Calculations on BaSrSnO4 (space group Cmcm) with DFT (r2SCAN) yield an electron mass (along c) of 0.37 m_e, an electron mass (along a) of 0.37 m_e and an electron mass (along b) of 0.42 m_e. With r2SCAN+rVV10, we obtain for C18H34N4NiO14 (space group P-1) an electron mass (along b) of 3.6 m_e. With r2SCAN+rVV10, we obtain for Ba3In2As4 (space group C2/m) an electron mass (along b) of 0.13 m_e, an electron mass (at 11° from the normal to the ab plane) of 1.1 m_e and an electron mass (at 11° from a) of 2.1 m_e. Calculations on Sr3InCrO6 (space group R-3c) with r2SCAN+U yield an electron mass (in the ab plane) of 0.52 m_e and an electron mass (along c) of 0.35 m_e. With r2SCAN+rVV10, we obtain for Fr2HfS3 (space group Cmcm) an electron mass (along c) of 0.29 m_e, an electron mass (along a) of 4.7 m_e and an electron mass (along b) of 22 m_e. Calculations on BaCd(SeO3)2 (space group Pnma) with DFT (r2SCAN) yield an electron mass (along b) of 1.4 m_e, an electron mass (along c) of 2.8 m_e and an electron mass (along a) of 3.2 m_e. Calculations on magnesium thiogallate (space group I-42m) with DFT (r2SCAN) yield an electron mass (in the ab plane) of 0.24 m_e and an electron mass (along c) of 0.30 m_e. Calculations on FeAlO3 (space group R-3) with r2SCAN+U yield an electron mass (in the ab plane) of 3.4 m_e.